Computed values

Task: estimate the LAK on r2SCAN geometries result for an In atom (bonded to 6 O at 2.13 to 2.55 Å) in low-density a-InGaZnO4 (ρ = 5.53 g/cm³) (defect-free, quenched sample 1) (remark: such values missed their lab check, which had only other elements; a learned potential made the glass; the sign means little, as η is near 1).
Answer: ¹¹⁵In quadrupolar coupling constant C_Q 161 MHz

Q: What does HSE06 on r2SCAN geometries give for an In atom (bonded to 5 O; to 6 O without the defect; 3.66 Å from the defect) at interstitial H (charge -1; as H on metal; nearest metals In at 1.8 Å, Ga at 2.0 Å, Ga at 2.6 Å, Zn at 2.8 Å and In at 3.4 Å) in amorphous In-Ga-Zn oxide (In:Ga:Zn = 5:1:3) (remark: such values missed their lab check, which had only other elements; a learned potential made the glass; usually not the lowest form at this charge; the sign means little, as η is near 1)?
A: The ¹¹⁵In quadrupolar coupling constant C_Q is -176 MHz.

Task: estimate the HSE06 on r2SCAN geometries result for an In atom (bonded to 6 O; 3.50 Å from the defect) at an O vacancy holding two H (charge +2; as one H on metal and a hydroxyl; the missing O was bonded to 1 In and 2 Ga; nearest metals Ga at 1.8 Å, Ga at 1.9 Å, In at 2.4 Å, Ga at 3.4 Å and In at 3.8 Å) in indium gallium oxide (amorphous, 1 In per 1 Ga) (remark: such values missed their lab check, which had only other elements; a learned potential made the glass).
Answer: ¹¹⁵In quadrupolar coupling constant C_Q 171 MHz

Task: estimate the r²SCAN result for an In atom (bonded to 6 O; 2.67 Å from the defect) at interstitial H (charge -1; as a hydroxyl; nearest metals In at 2.5 Å, In at 2.7 Å, Ga at 2.8 Å, In at 2.8 Å and In at 2.9 Å) in In-Ga-Zn oxide (amorphous, 2:2:1 metal atomic ratio) (remark: such values missed their lab check, which had only other elements; a learned potential made the glass; metals trap two of the electrons, and in HSE06 such forms are almost never as stable as charge +1).
Answer: ¹¹⁵In quadrupolar coupling constant C_Q 97 MHz and EFG asymmetry parameter η 0.31

Q: What does HSE06 on r2SCAN geometries give for an In atom (bonded to 6 O; 3.92 Å from the defect) at an O vacancy (charge 0; the missing O was bonded to 2 Ga and 1 Zn; nearest metals Zn at 1.5 Å, Ga at 1.6 Å, Ga at 2.3 Å, Ga at 2.5 Å and Ga at 3.4 Å) in In-Ga-Zn oxide (amorphous, 2:1:1 metal atomic ratio) (remark: such values missed their lab check, which had only other elements; a learned potential made the glass)?
A: The ¹¹⁵In quadrupolar coupling constant C_Q is -183 MHz.

Task: estimate the r²SCAN result for an In atom (bonded to 6 O at 2.06 to 2.33 Å) (the lower in coupling of 2 such) in In-Ga-Zn oxide (amorphous, 4:1:1 metal atomic ratio) (defect-free, quenched sample 4) (remark: such values missed their lab check, which had only other elements; a learned potential made the glass).
Answer: ¹¹⁵In quadrupolar coupling constant C_Q -243 MHz and EFG asymmetry parameter η 0.37

Q: What does r2SCAN with semicore states give for an In atom (bonded to 6 O at 2.12 to 2.41 Å) in amorphous In-Zn oxide (In:Zn = 2:1) (defect-free, quenched sample 1) (remark: such values missed their lab check, which had only other elements; a learned potential made the glass)?
A: The ¹¹⁵In quadrupolar coupling constant C_Q is -208 MHz.

Q: What does r²SCAN give for an In atom (neighbours O at 2.03, 2.10, 2.19 and 2.31 Å; H at 1.85 Å; nearest metal Ga at 3.16 Å; 1.85 Å from the defect) at an O vacancy holding one H (charge +1; as H on metal; the missing O was bonded to 4 In; nearest metals In at 2.0 Å, In at 2.3 Å, In at 2.6 Å, In at 2.7 Å and Ga at 3.4 Å) in amorphous In-Ga-Zn oxide (In:Ga:Zn = 10:1:1) (remark: such values missed their lab check, which had only other elements; a learned potential made the glass)?
A: The ¹¹⁵In quadrupolar coupling constant C_Q is -273 MHz and the EFG asymmetry parameter η is 0.37.

Task: estimate the LAK on r2SCAN geometries result for an In atom (bonded to 6 O and 1 H; to 6 O without the defect; 2.29 Å from the defect) at interstitial H (charge -1; as H on metal; nearest metals Ga at 1.7 Å, In at 2.3 Å, Ga at 2.5 Å, In at 2.8 Å and In at 3.1 Å) in indium gallium oxide (amorphous, 1 In per 5 Ga) (remark: such values missed their lab check, which had only other elements; a learned potential made the glass; usually not the lowest form at this charge).
Answer: ¹¹⁵In quadrupolar coupling constant C_Q 186 MHz

Task: estimate the HSE06 on r2SCAN geometries result for an In atom (bonded to 6 O; to 5 O without the defect; 2.80 Å from the defect) at interstitial H (charge -1; as a hydroxyl; nearest metals In at 2.7 Å, In at 2.8 Å, In at 2.9 Å, In at 3.0 Å and Zn at 3.1 Å) in In-Ga-Zn oxide (amorphous, 3:1:1 metal atomic ratio) (remark: such values missed their lab check, which had only other elements; a learned potential made the glass; metals trap two of the electrons, and in HSE06 such forms are almost never as stable as charge +1; includes a lasting rearrangement of the glass; the sign means little, as η is near 1).
Answer: ¹¹⁵In quadrupolar coupling constant C_Q 176 MHz

Task: estimate the HSE06 on r2SCAN geometries result for an In atom (with a share of the trapped electrons; neighbours O at 2.08, 2.11, 2.19 and 2.45 Å; nearest metal In at 2.73 Å; 3.54 Å from the defect) at interstitial H (charge -1; as a hydroxyl; nearest metals In at 2.6 Å, In at 2.7 Å, In at 2.8 Å, In at 2.9 Å and In at 3.0 Å) in In2O3 in the amorphous state (remark: such values missed their lab check, which had only other elements; a learned potential made the glass; metals trap two of the electrons, and in HSE06 such forms are almost never as stable as charge +1; includes a lasting rearrangement of the glass).
Answer: ¹¹⁵In quadrupolar coupling constant C_Q -311 MHz and EFG asymmetry parameter η 0.47

Task: estimate the r²SCAN result for an In atom (bonded to 7 O at 2.15 to 2.40 Å) in amorphous In-Ga-Zn oxide (In:Ga:Zn = 4:2:3) (defect-free, quenched sample 3) (remark: such values missed their lab check, which had only other elements; a learned potential made the glass).
Answer: ¹¹⁵In quadrupolar coupling constant C_Q -122 MHz and EFG asymmetry parameter η 0.58

Q: What does HSE06 on r2SCAN geometries give for an In atom (bonded to 5 O; 2.74 Å from the defect) at an O vacancy (charge +2; the missing O was bonded to 3 In; nearest metals In at 2.0 Å, In at 2.3 Å, In at 2.7 Å, In at 3.2 Å and In at 3.3 Å) in indium zinc oxide (amorphous, 5 In per 1 Zn) (remark: such values missed their lab check, which had only other elements; a learned potential made the glass)?
A: The ¹¹⁵In quadrupolar coupling constant C_Q is 380 MHz.

Q: What does LAK on r2SCAN geometries give for an In atom (bonded to 5 O at 2.08 to 2.26 Å) in In-Ga-Zn oxide (amorphous, 5:1:6 metal atomic ratio) (defect-free, quenched sample 2) (remark: such values missed their lab check, which had only other elements; a learned potential made the glass)?
A: The ¹¹⁵In quadrupolar coupling constant C_Q is 218 MHz.

Q: What does r²SCAN give for an In atom (bonded to 6 O; to 5 O without the defect; 3.49 Å from the defect) at an O vacancy (charge 0; the missing O was bonded to 2 Ga and 1 Zn; nearest metals Ga at 1.4 Å, Ga at 1.7 Å, Zn at 2.0 Å, Zn at 3.0 Å and In at 3.2 Å) in In-Ga-Zn oxide (amorphous, 2:1:2 metal atomic ratio) (remark: such values missed their lab check, which had only other elements; a learned potential made the glass)?
A: The ¹¹⁵In quadrupolar coupling constant C_Q is -144 MHz and the EFG asymmetry parameter η is 0.70.

Task: estimate the r²SCAN result for an In atom (bonded to 5 O; 3.87 Å from the defect) at an O vacancy holding one H (charge -1; as H on metal; the missing O was bonded to 2 In and 2 Zn; nearest metals Zn at 1.8 Å, In at 2.0 Å, In at 2.3 Å, Zn at 2.4 Å and Zn at 3.3 Å) in indium zinc oxide (amorphous, 1 In per 3 Zn) (remark: such values missed their lab check, which had only other elements; a learned potential made the glass; it may ionize in a larger cell; metals trap two of the electrons, and in HSE06 such forms are almost never as stable as charge +1).
Answer: ¹¹⁵In quadrupolar coupling constant C_Q 84 MHz and EFG asymmetry parameter η 0.46